Within SevenNet-l3i5 (machine-learned potential), a (10-10) slab of hexagonal Co₂Sc (space group P6₃/mmc) (d_slab = 8.2 Å) is found to have a surface energy σ of 1.54 J/m².

A (001) slab of rocksalt plutonium antimonide (d_slab = 6.1 Å) was studied in r²SCAN, where its surface energy σ equals 0.51 J/m².

Within LDA, the (10-10) surface of NaLaSe2 (space group R-3m) (12.5 Å film) (remark: doubtful: it includes the strain energy of another functional's geometry) is found to have a surface energy σ of 0.89 J/m².

A (100) slab of tetragonal Hg₃BeS₄ (space group I-42m) (d_slab = 8.4 Å) was studied in HSE, where its surface energy σ equals 0.54 J/m².